crystal & space group & theory & shear modulus [GPa] & Young's modulus [GPa] \\
\hline
trigonal HgV$_{4}$C$_{2}$ & P$\bar{3}$m1 & r2SCAN & 75 & 199 \\